Task: estimate the ωB97M-V//r2SCAN+rVV10 result for the ligand transfer F* + TiCl4 → Cl* + TiFCl3, which hands Cl to a top Hf atom (originally bonded to 5 F and 3 O; already with 2 Cl in place of as many F; already 2.8 Å from its original site) on fluorinated m-HfO₂(1̄11) with 18.3 F/nm² (surface unit cell of 1.31 nm²) (remark: not checked against measurements; includes a rearrangement after desorption; the starting surface has a lower form; the surface is metastable, as it has a lower form).
Answer: desorption energy of the gaseous product -0.16 eV

Q: What does HSE06-D3(BJ)//r2SCAN+rVV10 with a ωB97M-V cluster correction give for the etch step (*O)3Si(OH) + HF(g) + HF(g) → (*O)2SiF(OH) + *OH + HF(g) (HF breaking the Si-O back bond, with a second HF as the proton's relay) on (101̄0) α-quartz SiO₂ bearing 7.6 vicinal OH groups per nm² (1.31 nm² supercell) (remark: not checked against measurements; a better way to the gas may need less)?
A: The desorption energy of the gaseous product is 0.71 eV.

Q: What does rev-vdW-DF2//r2SCAN+rVV10 give for the etch step (*N)2SiF2 + HF(g) + HF(g) → (*N)SiF3 + *NH + HF(g) (HF breaking the Si-N back bond, with a second HF as the proton's relay; once the site has reacted with 1 HF) on NH₂/NH-terminated a-Si₃N₄ (4.3 NH₂ nm⁻², 4.3 NH nm⁻²) (1.16 nm² slab cell, reaction at the Si with starting bonds of 1.59 and 1.61 Å to F and 1.73 and 1.75 Å to N, of which the 1.73 Å one is cleaved) (remark: not checked against measurements; a better way to the gas may need less; its edge-sharing tetrahedra may be unusually reactive; one patch of a glass that a learned potential made; one site of one small amorphous model; the surface is metastable, as it has a lower form)?
A: The desorption energy of the gaseous product is 0.75 eV.

Task: estimate the RPBE//r2SCAN+rVV10 result for the etch step (*Si)SiCl3 → *SiCl + SiCl2(g) (SiCl2 leaving; once the site has reacted with 2 HCl) on Si(110), with one H on each top Si atom (1.25 nm² cell) (remark: r2SCAN+rVV10 missed its lab check on desorption; may include the relief of strain in an etched pit; other bonds change too).
Answer: desorption energy of the gaseous product -0.22 eV